At the vdW-DF-cx level, V4MoPt5 (space group P4/mmm) shows a density of states within about 0.4 eV of the Fermi level of 0.837 states/eV per atom.
At the DFT (r2SCAN) level, Ag4 Bi1 Sb1 (space group F-43m) shows a density of states within about 0.4 eV of the Fermi level of 0.363 states/eV per atom.
According to BEEF-vdW, Al9 Cu2 Pt4 (space group P3m1) has a density of states within about 0.4 eV of the Fermi level of 0.204 states/eV per atom.
According to DFT (r2SCAN), Rh1 Ti1 Zn1 (space group Cmcm) has a density of states within about 0.4 eV of the Fermi level of 0.561 states/eV per atom.
At the DFT (r2SCAN) level, a neutral Ir-site vacancy (site 1 of 2) in Al1 Ir2 Mo12 Pt1 (space group Pmm2) (supercell of 32 atoms) shows a density of states within about 0.4 eV of the Fermi level of 0.826 states/eV per atom.
According to r²SCAN+SOC, a neutral Si-site vacancy (site 5 of 7) in Ge1 Si7 Ti3 W1 (space group P2) (supercell of 36 atoms) has a density of states within about 0.4 eV of the Fermi level of 0.352 states/eV per atom.
According to r²SCAN+SOC, a Zr-for-Ti substitution in Ti2InN MAX phase (on 1 of 16 sublattice sites) has a density of states within about 0.4 eV of the Fermi level of 0.506 states/eV per atom.
At the BEEF-vdW level, As1 Mn1 Pt5 (space group P4/mmm) shows a density of states within about 0.4 eV of the Fermi level of 0.463 states/eV per atom, a spin polarisation near the Fermi level of 30.45 % and a largest spin moment on one atom of 3.919 μB.
At the DFT (r2SCAN) level, neutral Ga on the Sc site in Ca1 Cu2 Ga2 Sc1 (space group P-3m1) (supercell of 36 atoms) shows a density of states within about 0.4 eV of the Fermi level of 0.406 states/eV per atom.
At the EV93 level, a neutral Bi-site vacancy in Bi1 Co1 Cu1 Sn1 (space group P3m1) (supercell of 36 atoms) shows a density of states within about 0.4 eV of the Fermi level of 0.681 states/eV per atom.
At the hybrid DFT (HSE06) level, B2 CoAl (space group Pm-3m) shows a density of states within about 0.4 eV of the Fermi level of 0.225 states/eV per atom.
At the DFT-PBEsol level, a neutral O vacancy (next to 1 Mn, 1 Sb and 1 Sn) in MnSn2SbO8 (space group Cmmm) (24-atom cell) shows a density of states within about 0.4 eV of the Fermi level of 0.149 states/eV per atom, a spin polarisation near the Fermi level of 48.54 %, a net spin moment of the cell of 7.983 μB and a largest spin moment on one atom of 3.312 μB.
At the TASK level, a Mo-for-Pd substitution in cubic palladium diselenide (on 1 of 8 sublattice sites) shows a density of states within about 0.4 eV of the Fermi level of 0.540 states/eV per atom.
At the r²SCAN+rVV10 level, an Al-for-Ge substitution (5-fold site) in Co1 Ge3 Ni4 Y2 (space group P-4m2) (on 1 of 9 sublattice sites) shows a density of states within about 0.4 eV of the Fermi level of 0.605 states/eV per atom, a spin polarisation near the Fermi level of -16.59 %, a net spin moment of the cell of 8.963 μB and a largest spin moment on one atom of 1.982 μB.
At the DFT-PBEsol level, a neutral Al-site vacancy in Al3 Ir2 Rh1 Zr3 (space group P31m) (supercell of 27 atoms) shows a density of states within about 0.4 eV of the Fermi level of 0.599 states/eV per atom.
According to DFT-PBEsol, a neutral Ni vacancy in WRhPtNi (space group I-4m2) (32-atom cell) has a density of states within about 0.4 eV of the Fermi level of 0.712 states/eV per atom.